Computed values

r2SCAN run on La₂IrO₅ [I4̄, tetragonal] finished: cell length a = 9.106 Å, c lattice constant = 5.753 Å
HISS run on NbCo₂Te₃ [P2₁/m, monoclinic], neutral Te vacancy (next to 3 Co and 2 Nb), periodic cell with 24 atoms finished: total spin moment per cell = 12 Bohr magnetons, maximum atom-resolved spin moment = 1.973 Bohr magnetons
mBEEF run on Hf4NO [P21/c] (remark: doubtful: it includes the strain energy of another functional's geometry) finished: ΔHf = -1.6 eV atom⁻¹
r2SCAN run on IrCo₂Ag [R3̄m, rhombohedral], (112̄0) slab, d_slab = 4.0 Å finished: work function φ = 4.4 eV
HSE06 run on YAg₈Al₄ [C2/m, monoclinic], Zn at the Al position, 1/8 substitution finished: density of states within about 0.4 eV of the Fermi energy = 0.296 states/eV per atom
r2SCAN run on Sc₄Rh₃Cu [P4/mmm, tetragonal], (110) slab, d_slab = 6.7 Å (remark: doubtful) finished: density of states within about 0.2 eV of the Fermi energy = 0.542 states/eV per atom
BEEF-vdW run on Nb₂Cr₃Si [P6₃/mmc, hexagonal] finished: ΔHf = -0.3 eV atom⁻¹
r2SCAN run on dicopper oxide [Cmcm, orthorhombic], (100) slab, d_slab = 5.5 Å finished: mean nearest-neighbour (NN) spacing = 1.824 Å, film thickness (nucleus to nucleus) = 3.949 Å, min. internuclear distance = 1.784 Å
HSE06 run on LiInSi₂O₆ [C2/c, monoclinic], Zn at the In position, 1/4 substitution (remark: doubtful: it includes the strain energy of another functional's geometry) finished: ΔE_sub = 3.2 eV
r2SCAN run on Ti₄Ir₂₇Rh [Cmmm, orthorhombic] finished: cell length a = 10.87 Å, lattice parameter b = 10.88 Å, c lattice constant = 7.690 Å
HSE06 run on Ca₂Bi₂O₇ [Imma, orthorhombic], Zr at the Bi position (site 1 of 2), 1/8 substitution finished: computed widest gap in the density of states around EF = 1.125 eV, computed HOMO-LUMO gap = 0.542 eV, total spin moment per cell = 1 Bohr magnetons, maximum atom-resolved spin moment = 0.414 Bohr magnetons
HISS run on Ba₃CuIn [C2/m, monoclinic] finished: density of states within about 0.4 eV of the Fermi energy = 0.822 states/eV per atom